First-principles data

[r2SCAN+SOC] tetragonal SnTiZr2 (#123), Ta(Zr) center, substituted fraction x = 1/16 (remark: doubtful: it includes the strain energy of another functional's geometry): substitution energy = 0.62 eV